DFT results

| Crystal | Symmetry | System | Method | Remark | Result |
|---|---|---|---|---|---|
| monoclinic HfO2 | P21/c | F on O's site next to Nb on Hf's site, charge +1, spin 1/2, on the O site with 3 Hf at a mean 2.08 Å, about C1 symmetry, nucleus: Hf with 7 O at 2.04 to 2.25 Å, 3.56 Å from the atom with the most spin | PBEsol on HSE06 geometries | hardly checked against measurements for such a metal; the isotropic part lacks core polarization | A<sub>iso</sub>(¹⁷⁷Hf) 8.59 MHz; dipolar ¹⁷⁷Hf hyperfine coupling constant T (A∥ = a<sub>iso</sub> + 2T) 0.41 MHz |
| amorphous H<sub>12</sub>Si<sub>108</sub> (a-Si:H, 10 at.% H) | - | one Xe atom, min.-energy site, 1 cell, d(center–nearest atom) = 2.82 Å in pristine glass, min. contact d(Xe···Si) = 3.05 Å | r2SCAN on r2SCAN+rVV10 geometries | not checked against measurements; a learned potential made the glass | incorporation energy E<sub>inc</sub> (free-gas reference, negative means bound) 1.86 eV |
| amorphous Ga-Zn oxide (Ga:Zn = 1:5) | - | O atom (bonded to 4 Zn; 3.05 Å from the defect) at an O vacancy (charge 0; the missing O was bonded to 5 Zn; nearest metals Zn at 1.9 Å, Zn at 2.0 Å, Zn at 2.1 Å, Zn at 2.4 Å and Zn at 2.6 Å) | r2SCAN | not checked against measurements; a learned potential made the glass; with the core hole its sign may differ | O 1s binding energy shift in the initial-state approximation, relative to the O mean in the pristine film 0.15 eV; O 1s binding energy shift in the initial-state approximation, relative to the same atom without the defect -0.01 eV |
| cuprite (Cu<sub>2</sub>O) | - | H in an interstitial position (H<sub>i</sub>), spin magnetic moments of 1 and 0 μB in charge states 0 and -1, respectively, metastable in charge state 0 | r2SCAN | one vibration describes it poorly; the carrier changes its orbital on the way; such barriers missed their lab check, and real ones can be far lower | nonradiative electron capture barrier in the Marcus approximation, charge state 0 before capture 0.28 eV |
| amorphous In-Ga-O with In:Ga = 1:1 | - | Ga atom (bonded to 5 O; 2.51 Å from the defect) at interstitial H (charge +1; as a hydroxyl; nearest metals Ga at 2.4 Å, Ga at 2.5 Å, Ga at 2.5 Å, Ga at 2.6 Å and In at 3.2 Å) | LAK on r2SCAN geometries | such values missed their lab check; a learned potential made the glass | ⁷¹Ga C_Q -27.5 MHz |
| amorphous In-Ga-Zn-O (In:Ga:Zn = 4:2:3) | - | Zn atom (neighbours O at 1.88, 2.12 and 2.12 Å; H at 1.57 Å; nearest metal In at 2.83 Å; 1.57 Å from the defect) at an O vacancy holding one H (charge 0; as H on metal; the missing O was bonded to 3 In and 1 Zn; nearest metals In at 1.9 Å, In at 2.4 Å, Zn at 2.5 Å, In at 2.6 Å and Zn at 3.6 Å) | LAK on r2SCAN geometries | a learned potential made the glass; it may ionize in a larger cell; this form is never the stable one in HSE06 | atomic s spin population ρ<sub>s</sub> in the PAW sphere 0.012 electrons; p contribution to the atom's net spin in its projector augmented-wave (PAW) sphere 0.008 electrons; n<sub>d</sub>↑ − n<sub>d</sub>↓ in the atom's PAW sphere 0.008 electrons |
| 4H-CSi | - | As–vacancy defect pair (AsSi–VSi), Si_k–Si_k site pair, M(q = -1) = 2 μ_B, M(q = -2) = 1 μ_B | HSE06 | the spin is unsure; such barriers missed their lab check, and real ones can be far lower | nonradiative electron capture barrier in the Marcus approximation, charge state -1 before capture 0.18 eV |
| amorphous In-Ga-O with In:Ga = 3:1 | - | O atom (bonded to 2 In and 1 Ga; 3.22 Å from the defect) at interstitial H (charge +1; as a hydroxyl; nearest metals In at 2.4 Å, In at 2.6 Å, In at 2.6 Å, In at 2.8 Å and In at 2.9 Å) | HSE06 on r2SCAN geometries | such values missed their lab check; a learned potential made the glass | ¹⁷O QCC (C_Q) 5.12 MHz |